DFT results

With r²SCAN+rVV10, we obtain for the reaction O(surface) + 2 HF(g) → 2 F(surface) + H2O(g) on fluorine-modified In2O3(111) (bixbyite, bare starting surface, 1.7 substitutions/nm², each replacing one O with 2 F) (1.78 nm² cell) (remark: not checked against measurements) a mean reaction energy (from zero up to this coverage) of -2.26 eV and a mean reaction energy (from 0.6 per nm² up to this coverage) of -2.22 eV. With r²SCAN, we obtain for a N–vacancy defect pair (N_{O}–V_{O}) in monoclinic zirconia [P21/c] (in its lowest form at each charge) (remark: its two charges lie on unlike sites or axes; not checked against measurements) a transition level above valence band (0/-1) of 3.66 eV, a pressure coefficient of the transition level's height above the valence band (0/-1) of 6 meV/GPa and a pressure coefficient of the transition level's depth below the conduction band (0/-1) of -5 meV/GPa. Calculations on the Ruddlesden–Popper (RP) compound Sr3Ti2O7 ((001) film at 0% biaxial strain, space group I4/mmm, the ideal Ruddlesden-Popper cell's axes a ≤ b) with PBEsol on r²SCAN+rVV10 geometries (remark: not checked against measurements) yield a mean Born effective charge of Sr along a of 2.44 e, a mean Born effective charge of Sr along b of 2.44 e, a mean Born effective charge of Sr along c of 2.68 e, a mean Born effective charge of Ti along a of 7.08 e, a mean Born effective charge of Ti along b of 7.08 e and a mean Born effective charge of Ti along c of 5.84 e. Calculations on one He atom in amorphous Al2O3 (at one cell's lowest site, centred 2.52 Å from the nearest atom of the undisturbed glass, closest contact He to Al 2.58 Å) with rev-vdW-DF2 on r²SCAN+rVV10 geometries (remark: not checked against measurements; a learned potential made the glass) yield a solution energy (from the free gas, negative if bound) of 0.13 eV.